## a free-standing (101) film of 5 cation layers cut from tetragonal (P42/nmc) Hf0.5Zr0.5O2, indexed on a 3.6 × 3.6 × 5.2 Å cell, Hf and Zr in alternate planes, with 3 NH3 taken up on each face per 45 Å² cell
r2SCAN+rVV10 results
remark: not checked against measurements; it may have no barrier to the lower form; only metastable
surface stress along the 7.16 Å cell edge (tensile positive): 0.77 N/m
tension-positive surface stress at right angles to the cell's 7.16 Å side: -1.04 N/m
shear surface stress along the 7.16 Å cell edge (absolute value): 1.20 N/m